First-principles data

We ran DFT-PBEsol on cubic La<sub>3</sub>OZr (Pm-3m) and found that its enthalpy of formation is -1.09 eV per atom.

When Ba2CaMoO6 (Fm-3m) is calculated with DFT-r2SCAN, the enthalpy of formation is -2.95 eV per atom.

When trigonal In<sub>3</sub>N<sub>2</sub>Sc<sub>9</sub> (P-3m1) is calculated with r2SCAN+rVV10, the enthalpy of formation is -1.02 eV per atom.

When hexagonal Hf<sub>4</sub>N<sub>5</sub>Nb (P-6m2) is calculated with DFT-r2SCAN, the enthalpy of formation is -1.69 eV per atom.

When monoclinic TaTe<sub>6</sub>Zr<sub>2</sub> (C2/m) is calculated with vdW-DF-cx, the enthalpy of formation is -0.69 eV per atom.

We ran DFT-r2SCAN on orthorhombic Ag<sub>3</sub>Na<sub>5</sub>S<sub>4</sub> (Pccm) and found that its enthalpy of formation is -0.86 eV per atom.

When triclinic CGa<sub>8</sub>O<sub>28</sub>Si<sub>7</sub> (P1) is calculated with DFT-r2SCAN, the enthalpy of formation is -2.42 eV per atom.

We ran r2SCAN+rVV10 on monoclinic CrCuP<sub>2</sub>Te<sub>6</sub> (C2) and found that its enthalpy of formation is -0.07 eV per atom.